| Compound | Symmetry | Method | Remark | Energy of mixing from Cu2ZnIn2Se5 and Cu2ZnIn2S5 in the Cm structure [meV/atom] |
|---|---|---|---|---|
| Cu2ZnIn2SeS4 | Cm | r2SCAN0 | doubtful: it includes the strain energy of another functional's geometry | 6.113 |